Ti3Se5Te (P3m1) / rVV10 / N(E) within ~0.2 eV of EF 0.391 states/eV per atom / polycrystalline shear modulus in the Voigt-Reuss-Hill approximation 21.67 GPa / VRH Young's modulus 54.28 GPa / elastic tensor component C11 99.89 GPa / elastic tensor component C12 26.02 GPa / elastic tensor component C13 16.32 GPa
NiCo2Al3 (P4/mmm, #123) / PBEsol+SOC / N(E) within ~0.2 eV of EF 0.595 states/eV per atom